According to HSE06, tetragonal iron nickel germanide (Fe₂Ni₉Ge) (P4/mmm, tetragonal) has an average DOS within approximately ±0.4 eV of the Fermi level of 0.225 states/eV per atom, a spin polarization P close to the Fermi level of 18.57 % and a highest spin moment of any atom of 3.560 μB. According to BEEF-vdW, triclinic Ca-Mg-Tl-Al compound Ca₂MgTl₄Al₂ (P-1, triclinic) (P-1 order with 67% unlike pairs) has an average DOS within approximately ±0.4 eV of the Fermi level of 0.408 states/eV per atom. According to LDA, CoAg (R-3m) (no spin) has an average DOS within approximately ±0.4 eV of the Fermi level of 2.032 states/eV per atom. According to rev-vdW-DF2, monoclinic Zr-Ta-W compound ZrTa₂W₈ (C2/m, monoclinic) has an average DOS within approximately ±0.4 eV of the Fermi level of 0.525 states/eV per atom.